Computed values

- Si, nearest-neighbor Zn_Si–As_Si pair, charge +1, spin 1, about C3v symmetry, nucleus: Si with 4 Si at 2.35 to 2.37 Å, 3.86 Å from the atom with the most spin, mean of 6 alike: DD-PBE0 on HSE06 geometries (remark: the ground state is unsure; probably depends on the cell's size; the isotropic part lacks core polarization) isotropic hyperfine interaction with the ²⁹Si nucleus -0.57 MHz, silicon-29 dipolar hyperfine coupling constant (A∥ − A_iso)/2 -1.99 MHz